Computed values

Task: estimate the DFT-r2SCAN result for Sr4Cu2O7 (C2/m).
Answer: atomic volume 13.8 Å³/atom

Task: estimate the DFT-r2SCAN result for a neutral vacant N site (VN) in orthorhombic ordered Ga0.5Al0.5N (Pna2_1) (N-rich).
Answer: E_f 5.17 eV

Q: What does r2SCAN+rVV10 give for B32 NaIn?
A: The magnetization M is 0.00 μ_B/atom.

Q: What does HSEsol give for tetragonal PbCd16Zn15Se32 (I-4m2)?
A: The enthalpy of formation is -0.76 eV/atom.

Q: What does DFT-r2SCAN give for tetragonal Gd2CoAl4Ge2 (I4/mmm)?
A: The RMS Fermi velocity v_F,rms is 4.88 10⁵ m/s, the plasma energy along the a direction is 3.12 eV, the unscreened plasma frequency along b is 3.12 eV and the c-axis plasma energy ħω_p is 1.37 eV.

Q: What does DD-r2SCANH with spin-orbit coupling give for orthorhombic BaZn2O3 (Immm)?
A: The calculated bandgap is 4.08 eV.

Task: estimate the DFT-r2SCAN result for Cs12Pb11GaBr24Cl12 (P1).
Answer: atomic volume 37.3 Å³/atom

Q: What does DFT-r2SCAN give for tetragonal Ta2W7Si18 (P4_2/mmc) (no spin)?
A: The atomic volume is 13.6 Å³/atom.